Computed values

formula & symmetry & system & theory & work function [eV] \\
\hline
Ba2NiCu & R3m & (11-20) surface, 8.6 Å film & LDA & 1.62 \\